DFT results

Crystal; Functional; Remark; Permeation transition-state energy relative to the gas phase [eV]; Through-plane migration barrier (physisorbed state → TS) [eV]
free-standing porous graphene (one hexagon of six atoms removed, all 6 edge atoms singly H-terminated) with one NH3 molecule on it; HSE06-D3(BJ) on r2SCAN+rVV10 geometries; "r2SCAN+rVV10 missed its lab check on the few such cases measured; partly strain, at r2SCAN+rVV10's lattice constant"; 1.86; 2.25
one N2 molecule on free-standing monolayer h-BN with a triangular nine-atom hole (six B and three N) whose 9 rim atoms each carry one H; rev-vdW-DF2 on r2SCAN+rVV10 geometries; "r2SCAN+rVV10 missed its lab check on the few such cases measured; a lower path may be missing; partly strain, at r2SCAN+rVV10's lattice constant"; 0.066; 0.203